Calculated properties

r²SCAN gives Cu2GeTe2S [Imm2] a net magnetization of 0.00 Bohr magnetons per atom.

PBE0 gives Cd3Zn17O20 [Pmm2] a net magnetization of 0.00 Bohr magnetons per atom.

r²SCAN predicts that Li2CaAs [R3m] has a net magnetization of 0.00 Bohr magnetons per atom.

r²SCAN+rVV10 predicts that AlTi14NbN16Br15Cl [P4mm] has a net magnetization of 0.00 Bohr magnetons per atom.

GGA-PBEsol predicts that NiZnAl10Ge2 [I4mm] has a net magnetization of 0.00 Bohr magnetons per atom.

r²SCAN+U predicts that Ag3NiCoMnO6 [C2] has a net magnetization of 0.00 Bohr magnetons per atom.

r²SCAN gives La4NdO3 [P6_3/mmc] (remark: 4f moments left out) a net magnetization of 0.10 Bohr magnetons per atom.

HSE06+D3 predicts that SbSi3Te6 [R-3] has a net magnetization of 0.00 Bohr magnetons per atom.

r²SCAN gives Mg7Si2Bi2 [Fd-3m] a net magnetization of 0.00 Bohr magnetons per atom.

r²SCAN predicts that RbRu2O6 [Fd-3m] has a net magnetization of 0.00 Bohr magnetons per atom.

r²SCAN predicts that Zr3Si4Se [Pmmn] has a net magnetization of 0.00 Bohr magnetons per atom.

r²SCAN predicts that NaLiBaGaAlO2N2 [P2/m] has a net magnetization of 0.00 Bohr magnetons per atom.

r²SCAN gives CoAlO2 [R-3m] (remark: the magnetic order is undecided) a net magnetization of 0.50 Bohr magnetons per atom.

r²SCAN gives ZrNb6S8 [P-6m2] a net magnetization of 0.00 Bohr magnetons per atom.

r²SCAN+U gives CuZn4O5 [I-4] (remark: the magnetic order is undecided) a net magnetization of 0.10 Bohr magnetons per atom.

r²SCAN+rVV10 gives BaY2Te3 [P-3m1] a net magnetization of 0.00 Bohr magnetons per atom.

r²SCAN gives Li3CaLaAu2Te2 [P4/nmm] a net magnetization of 0.00 Bohr magnetons per atom.

r²SCAN gives LT-LiCoO2 a net magnetization of 0.00 Bohr magnetons per atom.

r²SCAN predicts that Hf2O(PO4)2 [Cmce] has a net magnetization of 0.00 Bohr magnetons per atom.

HSE06 gives MgIrAl2 [P4_2/mnm] a net magnetization of 0.00 Bohr magnetons per atom.

r²SCAN+rVV10 predicts that MgInAlS4 [I-4] has a net magnetization of 0.00 Bohr magnetons per atom.

r²SCAN gives CsBrO3 [R3m] a net magnetization of 0.00 Bohr magnetons per atom.

r²SCAN+rVV10 gives MgSiTe3 [R-3] a net magnetization of 0.00 Bohr magnetons per atom.

vdW-DF3-opt2 gives BaPtAl [P6_3/mmc] a net magnetization of 0.00 Bohr magnetons per atom.

r²SCAN+U predicts that Cs2MnO2 [Ibam] has a net magnetization of 0.00 Bohr magnetons per atom.

r²SCAN gives SrPd3O4 [Pm-3n] a net magnetization of 0.00 Bohr magnetons per atom.

r²SCAN+rVV10 gives Cu2ZnS6 [Pnnm] a net magnetization of 0.00 Bohr magnetons per atom.

r²SCAN predicts that MgGeP2 [P-4m2] has a net magnetization of 0.00 Bohr magnetons per atom.

r²SCAN gives Ti2CuSn4 [P4/mbm] a net magnetization of 0.00 Bohr magnetons per atom.

r²SCAN gives BaLa5In2 [P4/mmm] a net magnetization of 0.02 Bohr magnetons per atom.

GGA-PBEsol predicts that LaDyZn2Ga2 [P3m1] (remark: 4f moments left out) has a net magnetization of 0.00 Bohr magnetons per atom.

r²SCAN gives Ti3VRu [R3m] a net magnetization of 0.00 Bohr magnetons per atom.